Q: What does r²SCAN on HSE06 geometries give for a Cr substitutional on Al (Cr(Al)) in sapphire (alumina) (charge +2, spin 1/2, about C1 symmetry, nucleus: O with 1 Cr at 1.82 Å and 3 Al at 1.92 to 2.07 Å, 1.82 Å from the atom with the most spin) (remark: the sign means little, as η is near 1)?
A: The quadrupole coupling eQVzz/h of ¹⁷O is 3.72 MHz.

Task: estimate the r²SCAN on HSE06 geometries result for Tc on Hf's site in m-HfO2 (charge 0, spin 3/2, about C1 symmetry, nucleus: O with 1 Tc at 2.02 Å and 2 Hf at 2.10 to 2.16 Å, 2.02 Å from the atom with the most spin).
Answer: quadrupole coupling eQVzz/h of ¹⁷O -3.63 MHz and net spin on the atom (in its Voronoi cell) 0.096 electrons

Q: What does r²SCAN on HSE06 geometries give for the C–C complex (C(O)–C(O)) in monoclinic zirconia (charge -1, spin 1/2, on the O site with 4 Zr at a mean 2.21 Å and the O site with 3 Zr at a mean 2.09 Å, about C1 symmetry, nucleus: O with 3 Zr at 2.06 to 2.13 Å, 4.9 Å from the atom with the most spin) (remark: this charge is never the stable one)?
A: The quadrupole coupling eQVzz/h of ¹⁷O is -0.88 MHz and the net spin on the atom (in its Voronoi cell) is 0.005 electrons.

Q: What does r²SCAN on HSE06 geometries give for the Sc–Ga complex (Sc(Mg)–Ga(Mg)) in periclase (magnesium oxide) (charge +1, spin 1/2, about C2v symmetry, nucleus: O with 4 Mg at 2.02 to 2.14 Å and 1 Sc at 2.10 Å, 2.36 Å from the atom with the most spin, mean of 2 alike) (remark: this charge is never the stable one)?
A: The quadrupole coupling eQVzz/h of ¹⁷O is 0.38 MHz and the net spin on the atom (in its Voronoi cell) is 0.095 electrons.

Task: estimate the r²SCAN on HSE06 geometries result for the F–Al complex (F(O)–Al(Ti)) in antiferrodistortive strontium titanate (charge +1, spin 1/2, on the O site with 4 Sr and 2 Ti at a mean 2.49 Å, about C1 symmetry, nucleus: O with 1 Al at 1.88 Å, 1 Ti at 1.90 Å and 3 Sr at 2.75 to 2.80 Å, 2.71 Å from the atom with the most spin) (remark: some of the distortion may be the host's own).
Answer: quadrupole coupling eQVzz/h of ¹⁷O -1.15 MHz and net spin on the atom (in its Voronoi cell) 0.024 electrons

Q: What does r²SCAN on HSE06 geometries give for the F–Mo complex (Fᵢ–Mo(In)) in bixbyite indium oxide (charge +1, spin 1/2, on the In site with 6 O at a mean 2.19 Å, about C1 symmetry, nucleus: O with 1 Mo at 1.94 Å and 3 In at 2.27 to 2.31 Å, 1.94 Å from the atom with the most spin)?
A: The quadrupole coupling eQVzz/h of ¹⁷O is 2.76 MHz and the net spin on the atom (in its Voronoi cell) is 0.048 electrons.

Task: estimate the r²SCAN on HSE06 geometries result for the vacancy–Ga complex (V(O)–Ga(Hf)) in ordered Hf₀.₅Zr₀.₅O₂ in #7 (polar orthorhombic phase, Hf and Zr in alternate (001) planes, charge -2, spin 1/2, on the O site with 2 Hf and 1 Zr at a mean 2.11 Å, about C1 symmetry, nucleus: O with 2 Hf at 2.11 to 2.25 Å and 2 Zr at 2.16 to 2.20 Å, 2.2 Å from the atom with the most spin).
Answer: quadrupole coupling eQVzz/h of ¹⁷O 1.10 MHz and net spin on the atom (in its Voronoi cell) 0.062 electrons

Q: What does r²SCAN on HSE06 geometries give for the vacancy–Ca complex (V(O)–Ca(Ga)) in monoclinic gallium oxide (charge 0, spin 1/2, on the O site with 3 Ga at a mean 1.91 Å and the Ga site with 6 O at a mean 2.00 Å, about C1 symmetry, nucleus: O with 3 Ga at 1.83 to 1.96 Å, 3.26 Å from the atom with the most spin) (remark: this charge is never the stable one)?
A: The quadrupole coupling eQVzz/h of ¹⁷O is 4.71 MHz and the net spin on the atom (in its Voronoi cell) is 0.024 electrons.

Task: estimate the r²SCAN on HSE06 geometries result for the Sn–Ag complex (Sn(Zn)–Ag(Zn)) in B4 zinc oxide (charge +2, spin 1/2, about C1 symmetry, nucleus: O with 2 Zn at 1.95 to 1.99 Å, 1 Ag at 2.08 Å and 1 Sn at 2.15 Å, 2.08 Å from the atom with the most spin).
Answer: quadrupole coupling eQVzz/h of ¹⁷O -0.74 MHz and net spin on the atom (in its Voronoi cell) 0.085 electrons

Q: What does r²SCAN on HSE06 geometries give for a Pb substitutional on Si (Pb(Si)) in quartz (silica) in #154 (charge -1, spin 1/2, about C1 symmetry, nucleus: O with 2 Si at 1.62 Å, 3.28 Å from the atom with the most spin)?
A: The quadrupole coupling eQVzz/h of ¹⁷O is -5.24 MHz and the net spin on the atom (in its Voronoi cell) is 0.016 electrons.

Task: estimate the DD-PBE0 on HSE06 geometries result for the vacancy–W complex (V(Ga)–W(In)) in IGZO in #10 (Ga and Zn ordered in rows, charge -1, spin 1/2, on the In site with 6 O at a mean 2.19 Å, about C1 symmetry, nucleus: O with 1 W at 2.00 Å, 1 Ga at 2.09 Å and 2 In at 2.27 to 2.31 Å, 2.0 Å from the atom with the most spin) (remark: sensitive to the k-mesh; the sign means little, as η is near 1).
Answer: quadrupole coupling eQVzz/h of ¹⁷O 1.39 MHz

Task: estimate the r²SCAN on HSE06 geometries result for a Cu substitutional on Hf (Cu(Hf)) in hafnon (hafnium silicate) (charge 0, spin 3/2, about Cs symmetry, nucleus: O with 1 Si at 1.63 Å, 1 Cu at 1.98 Å and 1 Hf at 2.27 Å, 1.98 Å from the atom with the most spin) (remark: a lower, rearranged state exists; the ground state is unsure).
Answer: quadrupole coupling eQVzz/h of ¹⁷O 4.77 MHz and net spin on the atom (in its Voronoi cell) 0.132 electrons

Q: What does r²SCAN on HSE06 geometries give for the Zn–N complex (Zn(Sn)–N(O)) in rutile tin dioxide (charge -2, spin 1/2, about C2v symmetry, nucleus: O with 3 Sn at 2.03 to 2.08 Å, 3.23 Å from the atom with the most spin, mean of 2 alike)?
A: The quadrupole coupling eQVzz/h of ¹⁷O is 6.08 MHz and the net spin on the atom (in its Voronoi cell) is -0.003 electrons.

Task: estimate the r²SCAN on HSE06 geometries result for a Rh substitutional on Ti (Rh(Ti)) in rutile (titanium dioxide) (charge +1, spin 1, about Cs symmetry, nucleus: O with 3 Ti at 1.93 to 1.98 Å, 3.53 Å from the atom with the most spin, mean of 2 alike).
Answer: quadrupole coupling eQVzz/h of ¹⁷O 1.54 MHz and net spin on the atom (in its Voronoi cell) 0.014 electrons

Task: estimate the r²SCAN on HSE06 geometries result for F on O's site next to F on O's site in α-quartz GeO2 in P3121 (charge -1, spin 1/2, about C1 symmetry, nucleus: O with 2 Ge at 1.72 to 1.82 Å, 1.82 Å from the atom with the most spin, the higher in isotropic coupling's size of 2 such) (remark: this charge is never the stable one).
Answer: quadrupole coupling eQVzz/h of ¹⁷O -7.45 MHz and net spin on the atom (in its Voronoi cell) 0.054 electrons

Task: estimate the r²SCAN on HSE06 geometries result for the N–Ge complex (N(O)–Ge(Y)) in cubic yttrium oxide (charge +1, spin 1/2, on the Y site with 6 O at a mean 2.28 Å, about C1 symmetry, nucleus: O with 1 Ge at 1.83 Å and 3 Y at 2.38 to 2.48 Å, 2.84 Å from the atom with the most spin).
Answer: quadrupole coupling eQVzz/h of ¹⁷O -4.81 MHz and net spin on the atom (in its Voronoi cell) 0.022 electrons